{"compound": "InSiTe3", "system": "two-dimensional (2D) nanosheet", "method": "DFT-r2SCAN", "ionization energy [eV]": 5.5}
{"compound": "Pt3SSe3Te2", "space_group": "Cm", "system": "Bi substituting for Te (site 2 of 2), 1 in 12", "method": "r2SCAN+D3(BJ)", "substitution energy E_sub [eV]": 0.1}
{"compound": "NaScS2", "space_group": "R-3m", "method": "DFT-HSE06", "computed Eg^dir [eV]": 3.685}
{"compound": "Mg2Zn3Ga4", "space_group": "Fmmm", "system": "Cu_Ga defect, 1 in 16", "method": "DFT-PBEsol", "electronic density of states near the Fermi level (within about 0.4 eV) [states/eV per atom]": 0.331}
{"compound": "Ag2SnSe2Te", "space_group": "Cmc21", "system": "(010)-oriented surface, 11.3 Å film", "method": "HISS", "CBM depth below vacuum [eV]": 4.3}
{"compound": "Fe4IrCoGe2", "space_group": "P-4m2", "system": "As_Ge defect, 1 in 8", "method": "r2SCAN+rVV10", "remark": "doubtful", "total magnetic moment per cell [μB]": 45.36}
{"compound": "CaPS3", "system": "Ge_P defect in a sheet, 1 in 6", "method": "DFT-HSE06", "remark": "doubtful: the cell's symmetry or starting geometry may have kept it from a lower structure", "CBM depth below vacuum [eV]": 6.2}
{"compound": "tricopper silicide", "space_group": "Pm-3m", "system": "(111)-oriented surface, 10.4 Å film", "method": "WC", "remark": "doubtful: it includes the strain energy of another functional's geometry", "surface formation energy [J/m^2]": 1.6}
{"compound": "TaMoSe3Te", "space_group": "Pmm2", "system": "Fe_Mo defect (next to 4 Se and 2 Te), 12.5% Fe", "method": "r2SCAN+rVV10", "lattice parameter a [angstrom]": 3.436, "cell parameter along the b axis [angstrom]": 13.37, "c [angstrom]": 5.939, "mean dopant-site bond length (CN = 6) [angstrom]": 2.542, "atomic volume change ΔΩ/Ω0 [%]": 0.022}
{"compound": "GaAl6As6Sb", "space_group": "R3m", "system": "V_Al^{×} defect (site 5 of 6), 42-atom cell, from the pure elements", "method": "DFT-r2SCAN", "remark": "doubtful", "energy of formation [eV]": 4.1}
{"compound": "In2GaPSb2", "space_group": "I-4m2", "system": "(100)-oriented surface, 6.6 Å film", "method": "DFT-HSE06", "computed VBM–CBM gap [eV]": 0.6}
{"compound": "CsAgO", "space_group": "I4/mmm", "method": "DFT-PBEsol", "polycrystalline shear modulus in the Voigt-Reuss-Hill approximation [GPa]": 9.01, "VRH Young's modulus [GPa]": 24.07, "elastic tensor component C11 [GPa]": 40.58, "elastic tensor component C12 [GPa]": 17.12, "elastic tensor component C13 [GPa]": 14.71, "elastic tensor component C33 [GPa]": 46.47}
{"compound": "Ti5AlSb2", "space_group": "I4/mcm", "system": "(101) surface, 11.5 Å film", "method": "DFT-HSE06", "computed VBM–CBM gap [eV]": 0.0}
{"compound": "dizirconium silicide", "space_group": "I4/mcm", "system": "Co_Zr defect, 1 in 16", "method": "r2SCAN+rVV10", "substitution energy E_sub [eV]": 2.6}
{"compound": "Sr2CoCuP2", "space_group": "P-6m2", "system": "V_P^{×} defect (next to 3 Cu), 24-atom cell", "method": "DFT-r2SCAN", "electronic density of states near the Fermi level (within about 0.4 eV) [states/eV per atom]": 0.477, "spin polarization ratio near the Fermi energy [%]": -51.39, "largest local magnetic moment (spin contribution) [μB]": 1.373}
{"compound": "AgAlSTe", "space_group": "I212121", "method": "DD-r2SCANH", "computed maximum bandgap in the neighbourhood of the Fermi energy [eV]": 2.210, "computed HOMO-LUMO gap [eV]": 2.210}
{"compound": "LaRuCoB2", "space_group": "I-4m2", "method": "DFT-r2SCAN", "lattice parameter a [angstrom]": 3.791, "c [angstrom]": 10.15, "theoretical density [g/cc]": 7.301, "average nearest-neighbor distance [angstrom]": 2.273, "shortest interatomic contact [angstrom]": 2.050}
{"compound": "hexagonal perovskite rubidium cobalt trichloride", "method": "DFT-HSE06", "magnetization M [μ_B/atom]": 0.6}
{"compound": "scheelite-type zirconium germanate", "system": "Mn_Ge defect, 25% Mn", "method": "AM05+U", "total magnetic moment per cell [μB]": 3, "largest local magnetic moment (spin contribution) [μB]": 3.002}
{"compound": "FePt2Ni8", "system": "(100) film, about 12 Å thick (on the ordered crystal's own axes), with Co for the outermost Pt", "method": "AM05", "electron work function [eV]": 3.9}
{"compound": "CdZn3SeS2Te", "space_group": "Imm2", "method": "DFT-HSE06", "volume [Å3/atom]": 24}
{"compound": "ZnCdSn6Te8", "space_group": "I4/mmm", "method": "PET-MAD-S 1.6 (machine-learned potential)", "polycrystalline shear modulus in the Voigt-Reuss-Hill approximation [GPa]": 21.15, "VRH Young's modulus [GPa]": 53.88, "maximum zone-centre phonon frequency ω_max of the modelled cell [cm^-1]": 123.8, "isotropic Poisson ratio (VRH)": 0.274, "aggregate compressional wave velocity VP [km s⁻¹]": 3.250, "speed of sound (shear waves, polycrystal) [km s⁻¹]": 1.814}
{"compound": "CdBi2", "space_group": "I4122", "system": "In_Cd defect, 1 in 8", "method": "DFT-r2SCAN", "electronic density of states near the Fermi level (within about 0.4 eV) [states/eV per atom]": 0.152}
{"compound": "Co2Pt3Cu", "space_group": "P4/mmm", "system": "(110) surface, 7.6 Å film", "method": "DFT-r2SCAN", "magnetization M [μ_B/atom]": 0.8}
{"compound": "MoRuNi", "space_group": "P21/m", "system": "(010)-oriented surface, 4.2 Å film", "method": "r2SCAN+rVV10", "remark": "doubtful: it includes the strain energy of another functional's geometry", "surface formation energy [J/m^2]": 2.8}
{"compound": "YScPt2", "space_group": "Fm-3m", "system": "Nb substituting for Sc, 1 in 8", "method": "MACE-MPA-0 (machine-learned potential)", "substitution energy E_sub [eV]": 2.2}
{"compound": "Al2MnWO8", "space_group": "Cmmm", "system": "Mn_Al^{×} defect, 48-atom cell", "method": "DFT-r2SCAN", "mean outward NN displacement Δr around the defect [angstrom]": 0.042, "largest displacement of a host atom [angstrom]": 0.079}
{"compound": "ScRuIn", "system": "film, in (10-10) orientation,, about 11 Å thick (on the ordered crystal's own axes), with Si for the outermost In", "method": "DFT-HSE06", "computed VBM–CBM gap [eV]": 0.0}
{"compound": "Cu3Al4", "space_group": "R-3m", "system": "(11-20)-oriented surface, 7.0 Å film", "method": "DFT-r2SCAN", "surface formation energy [J/m^2]": 1.2}
{"compound": "Sr2CaPbS4", "space_group": "P2/m", "method": "SCAN0", "computed maximum bandgap in the neighbourhood of the Fermi energy [eV]": 4.000, "computed HOMO-LUMO gap [eV]": 4.000}
{"compound": "Ga4Al3P4As3", "space_group": "Cm", "system": "Ge_Al defect (site 3 of 3), 1 in 9", "method": "DFT-HSE06", "computed maximum bandgap in the neighbourhood of the Fermi energy [eV]": 1.929, "computed HOMO-LUMO gap [eV]": 0.000}
{"compound": "CaCrP2O7", "space_group": "P-1", "method": "PBEsol+DMFT", "remark": "not the ground state", "largest paramagnetic-state d-shell local moment at long times [μB]": 3.917, "maximum instantaneous local moment of a d shell [μB]": 3.962}